Pb4STe3 (C2/m); HSE06; volume 32 A^3/atom